DFT results

Crystal  Space group  Theory  ΔE_mix vs. R3m Cs3PS3 and R3m Cs3PSe3 [meV/atom]
monoclinic Cs6P2Se5S  Cm  PBEsol  0.899